SnMg2SiP4(1 0 0) slab (I-4, tetragonal), 8.7 Å thick layer
functional: HSE06
computed direct gap E_g,dir: 1.628 eV

NiPd4La2Sb3 (P-4m2, tetragonal), neutral La vacancy (VLa), relative to the pure elements, supercell of 30 atoms
functional: HSE06
remark: doubtful: it includes the strain energy of another functional's geometry
ΔE_f: 4.84 eV

HfAgZn14 (Amm2), neutral Zn vacancy (next to 1 Ag, 1 Hf and 12 Zn), 32-atom cell
functional: r2SCAN
mean outward displacement of first-shell atoms from the defect site: -0.046 Å
largest host-atom relaxation distance: 0.221 Å

α-Pt3Nb(1 0 0) slab, 4.6 Å thick layer
functional: LDA
computed energy band gap: 0.00 eV